Simulation summary

| Formula | Symmetry | Case | Functional | Result | experimental value |
|---|---|---|---|---|---|
| Na<sub>4</sub>WO<sub>5</sub> | #2 | - | hybrid DFT (HSE06) | computed band-gap energy 5.05 eV | - |
| FrPbF<sub>3</sub> (11-20) | #160 | - | r2SCAN+rVV10 | ionization potential 5.56 eV | - |
| AuAlTe<sub>2</sub> (110) | #122 | - | r2SCAN+rVV10 | surface formation energy 0.32 J m-2 | - |
| K<sub>2</sub>Ba<sub>2</sub>ZrSb<sub>2</sub>Te<sub>2</sub> | #14 | temperature: 300 | Boltzmann equation in PET-MAD, on a structure that the potential relaxed and DFT didn't | off-diagonal fraction κ<sub>OD</sub>/κ<sub>L</sub> at room temperature (phonon Boltzmann transport, MLFF) 37.53 %; four-phonon scattering fraction for heat-carrying phonons at room temperature (BTE, MLIP) 11.7 %; κ-weighted median phonon MFP (MLIP, BTE, 300 K) 8.5 nm; phonon thermal conductivity along a at room temperature from the BTE with MLIP force constants 0.40 W/mK; b-axis lattice thermal conductivity at room temperature (machine-learned interatomic potential, phonon BTE) 0.26 W/mK; lattice thermal conductivity κ<sub>L</sub> in the c direction at room temperature from the phonon BTE with a machine learning interatomic potential 0.29 W/mK | - |
| SrWON<sub>2</sub> | #38 | - | rev-vdW-DF2 | net magnetization 0.00 μB per atom | - |
| zirconium sesquioxide (Zr<sub>2</sub>O<sub>3</sub>) | #62 | - | r2SCAN+rVV10 | net magnetization 0.00 μB per atom | - |
| ordered CdSe<sub>0.75</sub>S<sub>0.25</sub> | #31 | - | DFT (r2SCAN) | bulk modulus K 53 GPa | - |
| Ca<sub>3</sub>YPd<sub>4</sub> | #229 | - | DFT (r2SCAN) | volume 21.3 Å³ per atom | - |
| YScTe<sub>2</sub>Se<sub>2</sub> | #4 | - | DFT (r2SCAN) | computed band-gap energy 0.74 eV | - |
| Ti<sub>3</sub>S<sub>4</sub> | #164 | - | rev-vdW-DF2 | D<sub>calc</sub> 3.94 g/cm3; energy above the lowest-energy combination of other phases 92 meV/atom; DOS(E<sub>F</sub>) 0.98 per eV per atom | Ti3S4 (phase not stated): density 3.75 g/cm³ |
| half-Heusler TaIrSn (100) | - | - | r2SCAN+rVV10 | surface formation energy 2.83 J m-2 | - |
| CaGdCo<sub>4</sub>As<sub>4</sub> (102) | #123 | - | DFT (r2SCAN) | surface formation energy 1.03 J m-2 | - |
| CaTe<sub>2</sub> | #205 | - | hybrid DFT (HSE06) | ΔH<sub>f</sub> -1.17 eV per atom | - |
| IrPSe | #198 | wavelength: 430, thickness: 400, diameter: 20, bias: 0.8, gap: HSE06, bands: semilocal | AMSET (on r2SCAN's bands) | electron mobility in the photodiode 306.3 cm²/(V s); hole mobility in the photodiode 237.4 cm²/(V s) | - |
| BeCr2O4 | Fd-3m | - | r2SCAN+U | computed smallest direct band-gap energy E<sub>g</sub>,dir 3.23 eV | - |
| ordered SnSe<sub>0.5</sub>S<sub>0.5</sub> (001) | #31 | - | DFT (r2SCAN) | surface formation energy 0.20 J m-2 | - |